DFT results

Q: What does LAK give for LiAg (space group I41/amd) (remark: doubtful: it includes the strain energy of another functional's geometry)?
A: The mixing energy relative to Li and Ag in the P63/mmc structure is -120.7 meV per atom.